[r2SCAN+rVV10] CdPd₂Ca₂ [P4/mbm, No. 127], no spin: mean atomic volume = 22.1 Å³/atom
[r2SCAN] LaNbO4 [I41/a]: magnetic moment per atom = 0.00 μ_B/atom